Formula  Case  Functional  Remark  C_Q(⁷¹Ga) [MHz]  Quadrupolar asymmetry parameter η_Q
gallium zinc oxide (amorphous, 2 Ga per 1 Zn)  Ga atom (with a share of the trapped electrons; neighbours O at 1.94, 1.94 and 2.23 Å; H at 1.76 Å; nearest metal Ga at 2.50 Å; 1.74 Å from the defect) at an O vacancy holding one H (charge -1; as H on metal; the missing O was bonded to 2 Ga and 2 Zn; nearest metals Ga at 1.1 Å, Ga at 1.7 Å, Zn at 2.5 Å, Ga at 3.2 Å and Zn at 3.4 Å)  LAK on r2SCAN geometries  such values missed their lab check; a learned potential made the glass; metals trap two of the electrons, and in HSE06 such forms are almost never as stable as charge +1; includes a lasting rearrangement of the glass; the sign means little, as η is near 1  -19.1  0.83